Calculated properties

With ωB97M-V/SMD//B3LYP-D4, we obtain for the Si(OSiH$_{3}$)$_{2}$(CH$_{3}$)-OSiH$_{3}$ + H2O reaction (aqueous, NH$_{3}$-assisted, Si-O cleavage, low-k OSG cluster model) (extra explicit waters: 3, etchant: 1 M, mechanism: associative) (remark: this method missed its lab check) a ΔE$_{el}$(separated reactants → reactant complex) of -35.0 kJ/mol, an electronic energy of the first transition state (Si–O bond formation with hydrogen transfer) with respect to the isolated reactants of 2.9 kJ/mol, an electronic energy of INT (adduct) relative to infinitely separated reactants of -28.0 kJ/mol, an electronic energy of TS2 (Si-O bond cleavage) relative to the separated reactants of -6.8 kJ/mol and an E$_{elec}$(PC) rel. to isolated reactants of -39.6 kJ/mol.
With HSE06 on r2SCAN geometries, we obtain for an O atom (bonded to 1 In and 3 Zn at 1.89 to 2.22 Å) in amorphous In-Zn-O with In:Zn = 1:3 (defect-free quenched configuration #2) (remark: such values missed their lab check; a learned potential made the glass) a C_Q (e²qQ/h) of ¹⁷O of 1.79 MHz.
With PBE0-D3(BJ)//ωB97X-D3(BJ), we obtain for gaseous SbOF (name: fluorooxoantimony) (remark: not checked against measurements) a vertical ionization potential of 10.61 eV, an adiabatic IP of 10.22 eV, an EA_v of 1.54 eV, an adiabatic electron affinity (EA_a) of 1.71 eV and a vertical detachment energy (VDE) of the anion of 1.82 eV.
Calculations on Zn replacing La (Zn$_\text{La}$) in A-La$_{2}$O$_{3}$ (spin state with total moment 3 μB for defect charge +2 and 2 μB for defect charge +1) with HSE (remark: the same atoms are lower as another defect; the spin is unsure; from an extrapolated curve; such values missed their lab check) yield an energy released on relaxing charge state +2 from the equilibrium geometry of charge state +1 to its own of 0.94 eV and a HR factor, q = +2, starting at the q = +1 geometry of 35.
With r2SCAN+rVV10, we obtain for the reaction Ge2H6(g) → GeH3* + GeH3* (dissociative adsorption; GeH3 goes to the Si atom and GeH3 to the Ge atom) at two bonded surface atoms (bare Si and bare Ge) on Si(110) surface with all other surface sites capped by H (cell cross-section 1.25 nm² parallel to the surface) a d(Ge–Si) at the TS (bond formed) of 2.61 Å, a d(Ge–Ge) at the TS (bond formed) of 2.74 Å, a R(Ge-Ge) in the transition-state geometry, bond broken of 2.57 Å and a lower bound on the size of the imaginary frequency along the reaction coordinate at the TS of 112 cm⁻¹.
Calculations on the gas-phase ligand exchange CoCp2 + AlCl3 → CoCpCl + AlCpCl2 with ωB97X-D3(BJ) (remark: spin-contaminated) yield a transition-state entropy at 298 K and 1 bar (relative to the separated reactants, doublet path, step 2 of 2) of -174.2 J/(mol K) and a zero-point contribution to the transition-state enthalpy (relative to the separated reactants, doublet path, step 2 of 2) of 2.9 kJ/mol.
With RPBE on r2SCAN geometries, we obtain for the superlattice intrinsic stacking fault on (111) in Al3Sc (Pm-3m) (with a shift of 1/3[-1-12], under 2% compressive biaxial strain in the plane) (remark: the same calculation in r2SCAN missed its lab check) a planar fault energy of 247 mJ/m².
With LAK ΔSCF on r2SCAN geometries, we obtain for a Zn atom (with a share of the trapped electrons; neighbours O at 1.96 and 2.01 Å; nearest metal Zn at 2.45 Å; 1.54 Å from the defect) at an O vacancy holding one H (charge -1; as H on metal; the missing O was bonded to 1 Ga and 3 Zn; nearest metals Zn at 1.5 Å, Zn at 1.6 Å, Zn at 1.8 Å, Zn at 2.0 Å and Zn at 3.3 Å) in amorphous Ga-Zn-O with Ga:Zn = 1:2 (remark: not checked against measurements; a learned potential made the glass; metals trap two of the electrons, and in HSE06 such forms are almost never as stable as charge +1; without the cell's charged background, about 0.2 eV higher per unit of positive charge) a ΔE$_{B}$(Zn 2p) with respect to the pristine-film Zn average of 0.52 eV.
With r2SCAN+rVV10//rev-vdW-DF2, we obtain for the reaction Ta(Cp)* → Ta* + (Cp)* on Si-terminated TaSi2(10-12) (remark: this method puts whole depositions too far uphill) an energy of reaction with all species adsorbed separately of 2.64 eV.
With HISS, we obtain for an O vacancy with added N near the interface of amorphous Al2O3 on amorphous SiO2 (1.2 Å into the amorphous Al2O3 from interface 1) (remark: one site in one model; includes a wider rearrangement of the stack; the same calculation in HSE06 missed its lab check) an ε(+2/+1) − E$_{VBM}$, a-Al$_{2}$O$_{3}$ of 2.52 eV and an ε(+1/0) − E$_{VBM}$, a-Al$_{2}$O$_{3}$ of 2.49 eV.
Calculations on Pd adatom defect on a suspended 1T-SnS$_{2}$ monolayer with r2SCAN+rVV10 (remark: not checked against measurements) yield a formation energy of the neutral defect relative to bulk fcc Pd of 0.80 eV.
With r2SCAN+rVV10, we obtain for a bilayer of H-MoSTe (Te-Mo-S from the bottom) on MoSe2 in AbA BaB stacking (sites lettered from the bottom, anions in capitals, strained to a common lattice) (remark: not checked against measurements) a Γ-point valence band edge referenced to the upper vacuum level of -6.123 eV, a VBM weight on layer 1 from the bottom of 2 %, a VBM weight on layer 2 from the bottom of 98 %, a conduction band edge at K with respect to the vacuum level above the slab of -5.507 eV, a layer 1 character of the conduction-band minimum (bottom layer = 1) of 100 % and a layer 2 character of the conduction-band minimum (bottom layer = 1) of 0.00 %.
Calculations on the reaction Cl* + H* → HCl(g) (recombinative desorption) at neighbouring atoms of two dimers in one row (Si-Cl and Si-H) on otherwise clean Si$_{0.25}$Ge$_{0.75}$(001)-2×1 (cell cross-section 2.51 nm² parallel to the surface) with transition-state theory on rev-vdW-DF2//r2SCAN+rVV10 (remark: r2SCAN+rVV10 missed its lab check on barriers; one random arrangement of the alloy; the products lie above the transition state; the saddle may be that of another motion) yield a log10 of k in 1/s for the activated step at a temperature of 300 °C of -4.5, a log10 of k in 1/s for the activated step at a temperature of 400 °C of -1.6 and a log10 of k in 1/s for the activated step at a temperature of 500 °C of 0.5.
With r2SCAN+rVV10, we obtain for SiMe3(NMe2) adsorbed on amorphous Al2O3 with 7.2 OH per nm² (undissociated, 0.90 molecules/nm²) (remark: one small patch, and a learned potential made the glass; the surface is metastable, as it has a lower form) a shortest interfacial N-Al bond, adsorbate N to substrate Al of 2.12 Å, a largest-magnitude change in Si-N bond length on adsorption (signed) of 0.107 Å, a largest-magnitude change in C-N bond length on adsorption (signed) of 0.044 Å and a largest-magnitude change in Si-C bond length on adsorption (signed) of -0.018 Å.
With GGA-PBEsol, we obtain for an N vacancy in a stack of monoclinic HfO2(001) between TiN(111) electrodes (3.5 Å inside the electrode from interface 1, at a site bonded to 6 Ti, 6.3×10¹³ per cm²) (remark: one site in one model; the oxide holds a little charge at the Fermi level; only its sign was checked against measurements) a ΔΦ$_{B}$,n (> 0 when the effective work function increases) of 0.01 eV.
Calculations on a C atom (in C2H5O; bonded to 2 H, O and C) of reacted Si(OEt)4 (split into C6H15O3Si (on Ir and O) and C2H5O (on Ir)) on Ir(111), with a quarter layer of O in fcc hollows (2×2) (coverage 0.98 per nm²) with r2SCAN on r2SCAN+rVV10 geometries (remark: other products may be lower) yield an atoms-in-molecules (AIM) charge on C in the ground state of 0.54 e, a QTAIM charge of C in the presence of the core hole, including the hole's charge of -0.53 e and a number of electrons gained by the adsorbate on core-hole formation from Bader analysis, which overestimates the charge transfer of 0.52.